Calculated properties

Mg2Sc2Pt4B (space group I4/mmm) by PET-OMat-S (machine-learned potential) => cell volume per atom 16.5 A^3/atom